Computed values

(101) face of alpha-cristobalite SiO2 carrying 4.9 hydroxyls per square nanometre as single silanols, Sn atom (bonded to 4 O, and to 2 O of the surface) of intact adsorbed Sn(OMe)4, adsorption density 0.61 nm⁻² | r²SCAN+rVV10 | Sn-O bond length (min) 1.98 angstrom | longest Sn-O bond distance 2.00 angstrom | shortest Sn–O_surf bond distance 2.30 angstrom | longest Sn–O bond length to the surface 2.41 angstrom | height z (z = 0 at the top heavy atom of the adsorbate-free surface) 1.4 angstrom